compound  space group  system  method  result
Al1 Ga1 Mg1 O4  #74  -  r²SCAN  lowest optical phonon at the zone centre (negative if imaginary) 210.9 cm⁻¹; mean lattice thermal conductivity at 300 K 39.92 W/(m K); mean lattice thermal conductivity at 300 K with a single isotope of each element 40.80 W/(m K)
As1 In4 N3  #6  on the lattice of In4N3P  r²SCAN  lowest optical phonon at the zone centre (negative if imaginary) 46.20 cm⁻¹
Cu1 F6 Ge1  #2  -1.5% biaxial strain in the (001) plane  SevenNet-0 (machine-learned potential)  lowest optical phonon at the zone centre (negative if imaginary) 84.71 cm⁻¹
Rb1 Se4 Te1 Tl1  #8  -  GGA-PBEsol  lowest optical phonon at the zone centre (negative if imaginary) 30.60 cm⁻¹